Simulation summary

Calculations on the reaction MoCl5 → MoCl4* + Cl* at a full inhibitor layer of butanal (bound by butanal → C4H7O* + ½ H2; 4.0 per nm²), less one molecule per cell, on bare W(110) (1.48 nm² cell) with optB88-vdW//r2SCAN+rVV10 (remark: not checked against measurements; other bonds change too; the inhibitors move aside, over an unknown barrier) yield a transition-state energy referenced to the reactants at infinite separation of -3.19 eV, an ETS − EIS, with the adsorbed state as initial state (IS) of 0.78 eV, an ETS(inhibited) − ETS(uninhibited), each at its best site of 2.80 eV and a reaction energy before product desorption, relative to the separated reactants of -3.14 eV.
Calculations on the reaction [C6H6N]* + Hf(MeCp)2Me2 → Me* + [C6H6N]Hf(MeCp)2Me (Hf(MeCp)2Me2 = dimethylbis(methylcyclopentadienyl)hafnium) at a full inhibitor layer of aniline (bound by aniline → C6H6N* + ½ H2; 5.4 per nm²) on bare Cu(111) (1.48 nm² cell) with rev-vdW-DF2//r2SCAN+rVV10 (remark: not checked against measurements; a surface atom is drawn up, over an unknown barrier; an inhibitor lifts off the surface, over an unknown barrier; an unconfirmed saddle) yield a transition-state energy referenced to the reactants at infinite separation of 1.18 eV and an ETS − EIS, with the adsorbed state as initial state (IS) of 1.64 eV.
Calculations on the reaction [C6H5N]H* + AlHMe2 → [C6H5N]AlHMe* + CH4 (AlHMe2 = hydridodimethylaluminium) at a full inhibitor layer of aniline (bound by aniline → C6H6N* + ½ H2; 4.5 per nm²) on bare (100) face of TiN (cell footprint 1.78 nm²) with optB88-vdW//r2SCAN+rVV10 (remark: not checked against measurements; the top may be a constrained point on the way into the layer) yield a transition-state energy referenced to the reactants at infinite separation of 0.60 eV.
With optB88-vdW//r2SCAN+rVV10, we obtain for the reaction HfCl4 → HfCl4* (between the inhibitors) at a full inhibitor layer of (dimethylamino)dimethyl(octyl)silane (bound by SiMe2(nOct)(NMe2) → SiC12H28N* + ½ H2; 1.9 per nm²), less one molecule per cell, on bare Ru(0001) (1.57 nm² cell) (remark: not checked against measurements; the inhibitors move aside, over an unknown barrier; the reference layer relaxed to a lower form; the top may be a constrained point on the way into the layer) a transition-state energy referenced to the reactants at infinite separation of -0.70 eV.
Calculations on the reaction O-[C6H12BO2]* + Hf(NMe2)4 → O-Hf(NMe2)3* + [C6H12BO2]NMe2 (Hf(NMe2)4 = tetrakis(dimethylamido)hafnium) at a full inhibitor layer of pinacolborane (bound by HBpin + H* → BC6H12O2* + H2; 3.3 per nm²), less one molecule per cell, on OH-terminated amorphous HfO2 (6.7 OH nm⁻²) (cell footprint 1.19 nm²) with ωB97M-V//r2SCAN+rVV10 (remark: not checked against measurements; from a constrained structure, not a true saddle; one patch of a glass that a learned potential made; the true top may be higher) yield a transition-state energy referenced to the reactants at infinite separation of 0.00 eV and an ETS − EIS, with the adsorbed state as initial state (IS) of 1.08 eV.
With HSE06-D3(BJ)//r2SCAN+rVV10, we obtain for the reaction [C6H5O]* + Ru(EtCp)2 → EtCp* + [C6H5O]Ru(EtCp) (Ru(EtCp)2 = bis(ethylcyclopentadienyl)ruthenium) at a full inhibitor layer of phenol (bound by phenol + OH* → C6H5O* + H2O; 4.1 per nm²), less one molecule per cell, on amorphous SiO2 with 4.1 OH per nm² (1.45 nm² cell) (remark: not checked against measurements; from a constrained structure, not a true saddle; one patch of a glass that a learned potential made; the slab has a lower form) a transition-state energy referenced to the reactants at infinite separation of 4.03 eV and an ETS − EIS, with the adsorbed state as initial state (IS) of 4.96 eV.